Computed values

## step in which adsorbed CH2CHCHCH and adsorbed O react to give adsorbed CHCHCHCH and adsorbed OH on Ru(0001)
rev-vdW-DF2 results
C-H bond length in the transition state (breaking bond): 1.57 Å
forming H-O bond distance at the TS: 1.29 Å
magnitude of the TS imaginary frequency with the slab atoms held fixed: 1605 cm^-1
net Bader charge of the adsorbate at the transition state: -1.39 e
change in forward activation energy on including zero-point energy: -0.18 eV

## dissociation of adsorbed CH2NH2 to adsorbed CHNH2 and H on Sc/Si-terminated ScSi(010) (unit cell with c < a < b)
rev-vdW-DF2 results
C-H bond length in the transition state (breaking bond): 1.93 Å
magnitude of the TS imaginary frequency with the slab atoms held fixed: 847 cm^-1
net Bader charge of the adsorbate at the transition state: -1.02 e
change in forward activation energy on including zero-point energy: -0.22 eV

## *CHCHCHC → *CCHCHC + *H over Mo(110)
rev-vdW-DF2 results
C-H bond length in the transition state (breaking bond): 1.52 Å
magnitude of the TS imaginary frequency with the slab atoms held fixed: 1037 cm^-1
net Bader charge of the adsorbate at the transition state: -1.88 e
change in forward activation energy on including zero-point energy: -0.13 eV

## step in which adsorbed CH2NC and adsorbed O react to give adsorbed CHNC and adsorbed OH on Ni(111)
rev-vdW-DF2 results
C-H bond length in the transition state (breaking bond): 1.46 Å
forming H-O bond distance at the TS: 1.25 Å
magnitude of the TS imaginary frequency with the slab atoms held fixed: 1606 cm^-1
net Bader charge of the adsorbate at the transition state: -1.32 e
change in forward activation energy on including zero-point energy: -0.17 eV

## dissociation of adsorbed Ir(CH2CHCH2) into adsorbed Ir(CH2CHCH) and an adsorbed H atom on Si-terminated IrSi(011) (axes b < a < c)
rev-vdW-DF2 results
remark: the barrier may be too low, as DFT didn't follow the whole path
C-H bond length in the transition state (breaking bond): 1.45 Å
magnitude of the TS imaginary frequency with the slab atoms held fixed: 793 cm^-1
net Bader charge of the adsorbate at the transition state: -0.77 e
change in forward activation energy on including zero-point energy: -0.16 eV

## the reaction cyclo[C(CHCH)CHCHCHCH]* → cyclo[C(CHC)CHCHCHCH]* + H* on Co(0001)
rev-vdW-DF2 results
C-H bond length in the transition state (breaking bond): 1.67 Å
magnitude of the TS imaginary frequency with the slab atoms held fixed: 747 cm^-1
net Bader charge of the adsorbate at the transition state: -0.99 e
change in forward activation energy on including zero-point energy: -0.12 eV

## surface decomposition of CH4* to CH3* + H* on the Si termination of tetragonal-phase MoSi2(112)
rev-vdW-DF2 results
C-H bond length in the transition state (breaking bond): 1.43 Å
magnitude of the TS imaginary frequency with the slab atoms held fixed: 1259 cm^-1
net Bader charge of the adsorbate at the transition state: -0.37 e
change in forward activation energy on including zero-point energy: -0.13 eV

## CH3C(CH)CH3* decomposition to CH3C(C)CH3* + H* over Mo/N-terminated β-Mo2N(001)
rev-vdW-DF2 results
C-H bond length in the transition state (breaking bond): 1.60 Å
magnitude of the TS imaginary frequency with the slab atoms held fixed: 696 cm^-1
net Bader charge of the adsorbate at the transition state: -0.98 e
change in forward activation energy on including zero-point energy: -0.09 eV